First-principles data

Compound; Symmetry; Case; Functional; Remark; Formation enthalpy [eV]
SrCa2Mg9; R-3m; neutral Sr-on-Mg antisite (site 2 of 3), 48-atom cell, from the pure elements; PBEsol; -; 0.67
Ag3 La1 Zn2; #191; neutral lanthanum vacancy, 36-atom supercell, referenced to the pure elements; LDA; doubtful: it includes the strain energy of another functional's geometry; 3.01
Al7 In6; #166; neutral aluminum vacancy (6-fold site), 26-atom cell, Al-rich growth conditions; MACE-MPA-0 (machine-learned potential); -; 0.30
HfFe6Ga6; Immm; neutral Hf-on-Ga antisite (site 1 of 3), 26-atom cell, from the pure elements; HSE06; doubtful: it includes the strain energy of another functional's geometry; -0.01